First-principles data

ωB97M-V/SMD//B3LYP-D4 run on cleavage of the Si–O bond by aqueous OH⁻ in the SiF3-OSiH3 cluster model of SiO2, extra explicit waters: 4, etchant: 1 M, mechanism: associative (remark: this method missed its lab check) finished: Gibbs energy barrier at 25 °C (largest rise from the reactants or any minimum reached first) = 65.8 kJ/mol, log10 of the Eyring rate per bond in s⁻¹ (25 °C, 1 mol/L of etchant) = 1.3
PBE0-D3(BJ)/SMD//B3LYP-D4 run on wet-etch step in which HCl in water breaks the In-N bond of the InN cluster model In(NH2)2(NH3)-NHIn(NH2)2(NH3), 3 more waters included explicitly, 1 mol dm⁻³ etchant with its components already associated, metal first takes up the new ligand (remark: this method missed its lab check; the metal has fewer neighbors than in many solids, so may react far more easily than its film; the metal may hold too few waters; ωB97M-V's barriers on metals are below measured ones; forms with a further bridge, which can be much lower, were left out) finished: Gibbs energy barrier at 25 °C (largest rise from the reactants or any minimum reached first) = 68.7 kJ/mol, log10 of the Eyring rate per bond in s⁻¹ (25 °C, 1 mol/L of preassociated etchant) = 0.7
ωB97M-V/SMD//B3LYP-D4 run on aqueous cleavage of the Sn-O bond of Sn(OH)3-OSn(OH)2CH3 (a cluster model of a tin-oxo resist) by H2O2 (keeping its O-O bond), 3 additional explicit H₂O, etchant at 1 mol L⁻¹, path starting with binding of the new group at the metal center (remark: this method missed its lab check; the metal has fewer neighbors than in many solids, so may react far more easily than its film; the metal may hold too few waters; ωB97M-V's barriers on metals are below measured ones; forms with a further bridge, which can be much lower, were left out) finished: Gibbs energy barrier at 25 °C (largest rise from the reactants or any minimum reached first) = 46.3 kJ/mol, log10 of the Eyring rate per bond in s⁻¹ (25 °C, 1 mol/L of etchant) = 4.7
r2SCAN-D4/SMD//B3LYP-D4 run on NH4⁺-assisted Si–Ge cleavage by aqueous HF2⁻ in the Si(GeH3)3-GeH3 model of SiGe, 3 additional explicit water molecules, 1 M preassociated etchant, alternative associative pathway, not the lowest path found (remark: this method missed its lab check; ωB97M-V's barriers for Ge and SiGe are far above those from measured etch rates) finished: Gibbs energy barrier at 25 °C (largest rise from the reactants or any minimum reached first) = 116.0 kJ/mol
PBE0-D3(BJ)/SMD//B3LYP-D4 run on aqueous cleavage of the Zn-O bond of Zn(OH)(H2O)2-OIn(OH)2(H2O) (a cluster model of an oxide of In, Ga, Zn or Sn, such as IGZO or ITO) by HF with H3O⁺, 3 more waters included explicitly, 1 mol dm⁻³ etchant with its components already associated, metal first takes up the new ligand (remark: this method missed its lab check; the metal has fewer neighbors than in many solids, so may react far more easily than its film; the metal may hold too few waters; ωB97M-V's barriers on metals are below measured ones; forms with a further bridge, which can be much lower, were left out) finished: Gibbs energy barrier at 25 °C (largest rise from the reactants or any minimum reached first) = 27.7 kJ/mol, log10 of the Eyring rate per bond in s⁻¹ (25 °C, 1 mol/L of preassociated etchant) = 7.9
LC-ωPBE-D3(BJ)/SMD//B3LYP-D4 run on the aqueous cleavage of the In-P bond of In(OH)2(H2O)-PH2 (a cluster model of InP) by acid hydrolysis with H3O⁺, no further explicit waters, etchant at 1 mol/L, hydrolysis (remark: this method missed its lab check; the metal has fewer neighbors than in many solids, so may react far more easily than its film; the metal may hold too few waters; with so few waters the barrier may be far off; ωB97M-V's barriers on metals are below measured ones) finished: Gibbs energy barrier at 25 °C (largest rise from the reactants or any minimum reached first) = 98.0 kJ/mol, log10 of the Eyring rate per bond in s⁻¹ (25 °C, 1 mol/L of etchant) = -4.4
ωB97M-V/C-PCM//B3LYP-D4 run on the aqueous cleavage of the Si-O bond of Si(OH)2F-OSi(OH)3 (a cluster model of SiO2) by water, 1 further explicit water, in pure water, associative path (remark: this method missed its lab check) finished: Gibbs energy barrier at 25 °C (largest rise from the reactants or any minimum reached first) = 79.5 kJ/mol, log10 of the Eyring rate per bond in s⁻¹ (25 °C, in pure water) = -1.1
r2SCAN-D4/SMD//B3LYP-D4 run on aqueous oxidation of the Ge-Si bond of Ge(OH)-Si at a corner of a ten-atom cage cut from silicon and capped with H, as on a (111) face, with Si elsewhere (a cluster model of SiGe) by peracetic acid, pathway other than the lowest located, oxidation via two or more elementary steps, 3 additional waters treated explicitly, 1 molar etchant (remark: this method missed its lab check; ωB97M-V's barriers for Ge and SiGe are far above those from measured etch rates) finished: Gibbs energy barrier at 25 °C (largest rise from the reactants or any minimum reached first) = 67.6 kJ/mol